DFT results

interstitial O at the asymmetric 35.4° grain boundary (1 -4 1)/(-11 -4 5) (Σ27) in fcc Rh, site ranked 75 of 146 from the most stable by a learned potential, 1.09 solute atoms per nm²; DFT (r2SCAN) (remark: not checked against measurements); E_seg relative to the most stable site in bulk Rh (negative if bound): -0.81 eV